{"formula": "InGaZnO4 (amorphous, quench rate = 3 K/ps)", "case": "O atom (bonded to 1 Ga and 3 Zn at 1.85 to 2.05 Å), melt-quench model no. 1, without defects", "xc": "HSE06 on r2SCAN geometries", "remark": "such values missed their lab check; a learned potential made the glass", "quadrupole coupling C_Q of ¹⁷O [MHz]": 2.29}